Calculations on Ir₄Mo₁₁Ta in P1 (middle pair) with PET-OMat-S (machine-learned potential) yield a pair binding energy (negative = bound) of -0.031 eV.